Simulation summary

polar Pca2₁ ZrO2 containing Al on 6.25% of cation sites together with compensating O-site vacancies on 1.56% of O sites, (001) film at -1% biaxial strain, one quasi-random Zr30Al2O63 cell, single domain, axis 1 the long one and 3 along the polarization as counted from fluorite by LDA (remark: not checked against measurements) -> stress-form piezoelectric constant (e33) -1.05 C/m2, stress-form piezoelectric constant (e31) -0.28 C/m2, stress-form piezoelectric constant (e32) -1.53 C/m2, stress-form piezoelectric constant (e15) -0.01 C/m2, stress-form piezoelectric constant (e24) 1.10 C/m2
GaN (wurtzite), Be content 8.33% and Sn content 8.33% of cation sites, stress-free, one quasi-random Ga40Be4Sn4N48 cell, single domain by PBEsol (remark: not checked against measurements) -> stress-form piezoelectric constant (e33) 0.78 C/m2, stress-form piezoelectric constant (e31) -0.44 C/m2, stress-form piezoelectric constant (e15) -0.29 C/m2, effective piezoelectric stress coefficient e31,f of a clamped film -0.64 C/m2
polar Pca2₁ ZrO2 containing La on 6.25% of cation sites together with compensating O-site vacancies on 1.56% of O sites, stress-free, one quasi-random Zr30La2O63 cell, single domain, axis 1 the long one and 3 along the polarization as counted from fluorite by r2SCAN+rVV10 (remark: not checked against measurements) -> stress-form piezoelectric constant (e33) -1.68 C/m2, stress-form piezoelectric constant (e31) -1.65 C/m2, stress-form piezoelectric constant (e32) -1.93 C/m2, stress-form piezoelectric constant (e15) -0.29 C/m2, stress-form piezoelectric constant (e24) 0.68 C/m2
polar Pca2₁ HfO2 with cation-site Al and anion-site F fractions of 3.12% and 1.56% respectively, stress-free, one quasi-random Hf31AlO63F cell, single domain, axis 1 the long one and 3 along the polarization as counted from fluorite by LDA (remark: not checked against measurements) -> stress-form piezoelectric constant (e33) -1.48 C/m2, stress-form piezoelectric constant (e31) -1.50 C/m2, stress-form piezoelectric constant (e32) -1.45 C/m2, stress-form piezoelectric constant (e15) -0.24 C/m2, stress-form piezoelectric constant (e24) 0.67 C/m2
La,Al-codoped polar orthorhombic (Pca2_1) Hf0.5Zr0.5O2 with La on 3.12% and Al on 3.12% of the cation sites and compensating vacancies on 1.56% of the O sites, stress-free, one quasi-random Hf15Zr15LaAlO63 cell, single domain, axis 1 the long one and 3 along the polarization as counted from fluorite by r2SCAN+rVV10 (remark: not checked against measurements) -> stress-form piezoelectric constant (e33) -1.68 C/m2, stress-form piezoelectric constant (e31) -1.39 C/m2, stress-form piezoelectric constant (e32) -1.73 C/m2, stress-form piezoelectric constant (e15) -0.20 C/m2, stress-form piezoelectric constant (e24) 0.54 C/m2
AlN (wurtzite), Ga content 12.5% and Lu content 12.5% of cation sites, stress-free, one quasi-random Al36Ga6Lu6N48 cell, single domain by PBEsol (remark: not checked against measurements) -> stress-form piezoelectric constant (e33) 1.65 C/m2, stress-form piezoelectric constant (e31) -0.64 C/m2, stress-form piezoelectric constant (e15) -0.34 C/m2, effective piezoelectric stress coefficient e31,f of a clamped film -1.30 C/m2
Ce-doped polar orthorhombic Hf0.5Zr0.5O2 (Pca2₁) with Ce on 9.38% of cation sites, stress-free, one quasi-random Zr15Hf14Ce3O64 cell, single domain, axis 1 the long one and 3 along the polarization as counted from fluorite by HSE06 (remark: not checked against measurements) -> stress-form piezoelectric constant (e33) -1.43 C/m2, stress-form piezoelectric constant (e31) -1.89 C/m2, stress-form piezoelectric constant (e32) -1.56 C/m2, stress-form piezoelectric constant (e15) -0.29 C/m2, stress-form piezoelectric constant (e24) 0.59 C/m2
w-ZnO:Ca with Ca at 25% of cation sites, (0001) film at +1% biaxial strain, one quasi-random Zn36Ca12O48 cell, single domain by PBEsol (remark: not checked against measurements) -> stress-form piezoelectric constant (e33) 1.87 C/m2, stress-form piezoelectric constant (e31) -0.56 C/m2, stress-form piezoelectric constant (e15) -0.38 C/m2, effective piezoelectric stress coefficient e31,f of a clamped film -1.96 C/m2
polar Pca2₁ Hf0.5Zr0.5O2 with cation-site Y and anion-site H fractions of 3.12% and 1.56% respectively, stress-free, one quasi-random Zr16Hf15YO63H cell, single domain, axis 1 the long one and 3 along the polarization as counted from fluorite by HSE06 (remark: not checked against measurements) -> stress-form piezoelectric constant (e33) -1.29 C/m2, stress-form piezoelectric constant (e31) -1.82 C/m2, stress-form piezoelectric constant (e32) -1.54 C/m2, stress-form piezoelectric constant (e15) -0.29 C/m2, stress-form piezoelectric constant (e24) 0.57 C/m2
polar Pca2₁ HfO2 containing Be on 3.12% of cation sites together with compensating O-site vacancies on 1.56% of O sites, (111) film at 0% biaxial strain, one quasi-random Hf31BeO63 cell, single domain, axis 1 the long one and 3 along the polarization as counted from fluorite by r²SCAN (remark: not checked against measurements) -> stress-form piezoelectric constant (e33) -1.62 C/m2, stress-form piezoelectric constant (e31) -1.83 C/m2, stress-form piezoelectric constant (e32) -1.52 C/m2, stress-form piezoelectric constant (e15) -0.25 C/m2, stress-form piezoelectric constant (e24) 0.53 C/m2
wurtzite GaN with O on 12.5% of the anion sites and compensating vacancies on 4.17% of the cation sites, stress-free, Ga46N42O6 cell, single domain by PBEsol (remark: not checked against measurements) -> stress-form piezoelectric constant (e33) 0.77 C/m2, stress-form piezoelectric constant (e31) -0.43 C/m2, stress-form piezoelectric constant (e15) -0.30 C/m2, effective piezoelectric stress coefficient e31,f of a clamped film -0.62 C/m2
wurtzite Al0.83Sc0.17N with Ga on 33.3% of the cation sites, stress-free, one quasi-random Al24Ga16Sc8N48 cell, single domain by PBEsol (remark: not checked against measurements) -> stress-form piezoelectric constant (e33) 1.59 C/m2, stress-form piezoelectric constant (e31) -0.61 C/m2, stress-form piezoelectric constant (e15) -0.32 C/m2, effective piezoelectric stress coefficient e31,f of a clamped film -1.27 C/m2
wurtzite GaN with Sc on 33.3% of the cation sites, (0001) film at -2% biaxial strain, one quasi-random Ga32Sc16N48 cell, single domain by PBEsol (remark: not checked against measurements) -> stress-form piezoelectric constant (e33) 1.05 C/m2, stress-form piezoelectric constant (e31) -0.62 C/m2, stress-form piezoelectric constant (e15) -0.38 C/m2, effective piezoelectric stress coefficient e31,f of a clamped film -1.11 C/m2
wurtzite AlN with Y on 33.3% of the cation sites, stress-free, one quasi-random Al32Y16N48 cell, single domain by r2SCAN+rVV10 (remark: not checked against measurements) -> stress-form piezoelectric constant (e33) 2.10 C/m2, stress-form piezoelectric constant (e31) -0.82 C/m2, stress-form piezoelectric constant (e15) -0.43 C/m2, effective piezoelectric stress coefficient e31,f of a clamped film -1.95 C/m2
w-Al0.67Sc0.33N:Ga with Ga at 8.33% of cation sites, (0001) film at -3% biaxial strain, one quasi-random Al28Sc16Ga4N48 cell, single domain by r²SCAN (remark: not checked against measurements) -> stress-form piezoelectric constant (e33) 1.34 C/m2, stress-form piezoelectric constant (e31) -0.75 C/m2, stress-form piezoelectric constant (e15) -0.47 C/m2, effective piezoelectric stress coefficient e31,f of a clamped film -1.37 C/m2
polar Pca2₁ ZrO2 containing Bi on 12.5% of cation sites together with compensating O-site vacancies on 3.12% of O sites, stress-free, one quasi-random Zr28Bi4O62 cell, single domain, axis 1 the long one and 3 along the polarization as counted from fluorite by r2SCAN+rVV10 (remark: not checked against measurements) -> stress-form piezoelectric constant (e33) -1.85 C/m2, stress-form piezoelectric constant (e31) -1.84 C/m2, stress-form piezoelectric constant (e32) -2.09 C/m2, stress-form piezoelectric constant (e15) -0.48 C/m2, stress-form piezoelectric constant (e24) 0.69 C/m2
polar orthorhombic (Pca21) Hf0.5Zr0.5O2 with Sc on 12.5% of the cation sites and compensating vacancies on 3.12% of the O sites, (111) film at +2% biaxial strain, one quasi-random Hf14Zr14Sc4O62 cell, single domain, axis 1 the long one and 3 along the polarization as counted from fluorite by r2SCAN+rVV10 (remark: not checked against measurements; the polar phase is strongly distorted; functionals disagree widely) -> stress-form piezoelectric constant (e33) -0.23 C/m2
polar Pca2₁ ZrO2 containing Gd on 6.25% of cation sites together with compensating O-site vacancies on 1.56% of O sites, (111) film at +2% biaxial strain, one quasi-random Zr30Gd2O63 cell, single domain, axis 1 the long one and 3 along the polarization as counted from fluorite by r²SCAN (remark: not checked against measurements; functionals disagree widely) -> stress-form piezoelectric constant (e33) -0.78 C/m2
AlN (wurtzite), Zn content 12.5% and Hf content 12.5% of cation sites, stress-free, one quasi-random Al36Zn6Hf6N48 cell, single domain by PBEsol (remark: not checked against measurements) -> stress-form piezoelectric constant (e33) 2.31 C/m2, stress-form piezoelectric constant (e31) -0.78 C/m2, stress-form piezoelectric constant (e15) -0.30 C/m2, effective piezoelectric stress coefficient e31,f of a clamped film -1.90 C/m2
Al0.75Sc0.25N (wurtzite), Mg content 8.33% and Zr content 8.33% of cation sites, stress-free, one quasi-random Al28Sc12Zr4Mg4N48 cell, single domain by PBEsol (remark: not checked against measurements) -> stress-form piezoelectric constant (e33) 3.02 C/m2, stress-form piezoelectric constant (e31) -0.79 C/m2, stress-form piezoelectric constant (e15) -0.26 C/m2, effective piezoelectric stress coefficient e31,f of a clamped film -3.25 C/m2
w-Al0.75Sc0.25N with 2.08% P on the anion sublattice, stress-free, one quasi-random Al36Sc12PN47 cell, single domain by r2SCAN+rVV10 (remark: not checked against measurements) -> stress-form piezoelectric constant (e33) 2.20 C/m2, stress-form piezoelectric constant (e31) -0.69 C/m2, stress-form piezoelectric constant (e15) -0.25 C/m2, effective piezoelectric stress coefficient e31,f of a clamped film -1.80 C/m2
o-HfO2:Ce (Pca2₁, 6.25% of cations) with the dopants filling successive neighbouring cation planes stacked along [010], stress-free, Hf30Ce2O64 cell, single domain, axis 1 the long one and 3 along the polarization as counted from fluorite by HSE06 (remark: not checked against measurements) -> stress-form piezoelectric constant (e33) -1.43 C/m2, stress-form piezoelectric constant (e31) -1.87 C/m2, stress-form piezoelectric constant (e32) -1.46 C/m2, stress-form piezoelectric constant (e15) -0.29 C/m2, stress-form piezoelectric constant (e24) 0.53 C/m2
AlN (wurtzite), Mg content 4.17% and Ge content 4.17% of cation sites, stress-free, one quasi-random Al44Mg2Ge2N48 cell, single domain by r2SCAN+rVV10 (remark: not checked against measurements) -> stress-form piezoelectric constant (e33) 1.48 C/m2, stress-form piezoelectric constant (e31) -0.59 C/m2, stress-form piezoelectric constant (e15) -0.32 C/m2, effective piezoelectric stress coefficient e31,f of a clamped film -1.01 C/m2
wurtzite ZnS, stress-free, single domain by HSE06 (remark: not checked against measurements) -> stress-form piezoelectric constant (e33) 0.16 C/m2, stress-form piezoelectric constant (e31) -0.13 C/m2, stress-form piezoelectric constant (e15) -0.10 C/m2, effective piezoelectric stress coefficient e31,f of a clamped film -0.18 C/m2